Simulation summary

Calculations on wurtzite Al₀.₇₅Sc₀.₂₅N doped with O (6.25% of anion sites), charge-compensated by cation vacancies (2.08% of cation sites) ((0001) film with εxx = εyy = +2% in the film plane, one Al₃₅Sc₁₂N₄₅O₃ SQS supercell, all dipoles reversed together via the layered hexagonal structure) with DFT (LDA) yield a spontaneous polarization (half the charge switched along c) of 99.2 μC/cm².